DFT results

a rearranged form of amorphous Si3N4 with NH2 and NH, after adsorbing 3.4 HCl per nm², 1.16 nm² cell
functional: RPBE//r²SCAN+rVV10
remark: a rebuilt layer, which a real surface needn't reach; one patch of a glass that a learned potential made; the starting surface has a lower form
shift of the vacuum level from the unmodified surface, relative to the potential deep in the slab: 1.37 eV